- hexagonal La2O3 (space group P-3m1), Al on La's site next to a vacancy of O, charge +1, spin 1/2, on the O site with 6 La at a mean 2.73 Å, about Cs symmetry, nucleus: La with 7 O at 2.32 to 2.73 Å, 7.43 Å from the atom with the most spin, mean of 2 alike: HSE (remark: the isotropic part lacks core polarization) isotropic ¹³⁹La hyperfine coupling a 10.9 MHz, axial ¹³⁹La hyperfine coupling b (A∥ = a + 2b) 0.17 MHz